Calculated properties

Within r2SCAN+rVV10, Ca$_{2}$CrI$_{6}$ in P$\bar{3}$1m (at a pressure of 1 GPa) is found to have a N(E) within ~0.2 eV of E$_{F}$ of 0.517 states/eV per atom, a spin polarisation near the Fermi level of 100 % and a highest spin moment of any atom of 3.858 μB.